When Ca1 Mg1 O6 W1 Y1 in No. 8 is calculated with HSE06, the average volume per atom is 12.4 A^3/atom. We ran PBEsol+D3(BJ) on ZnHgSnGeP4 in I-4 and found that its average volume per atom is 21.6 A^3/atom. We ran HSE06 on Ag1 Ge1 In1 Se4 in No. 82 (uniaxial strain ∥ [001]: +1.5%) and found that its average volume per atom is 27.1 A^3/atom. We ran mBEEF on Al1 Ir2 Y1 Zr1 in No. 22 and found that its average volume per atom is 19.5 A^3/atom. We ran LDA on FeB-type TiSi in No. 62 and found that its average volume per atom is 14.1 A^3/atom. When Ca1 Pb2 Te3 in No. 71 is calculated with PET-OMat-S (machine-learned potential), the average volume per atom is 34.7 A^3/atom. When Bi1 S1 Sb1 Se1 Te1 in No. 8 (under biaxial strain of +1% in the (100) plane) is calculated with r2SCAN+D3(BJ), the average volume per atom is 29.7 A^3/atom. We ran SCAN on BaAl3Si in I4mm and found that its average volume per atom is 22.3 A^3/atom.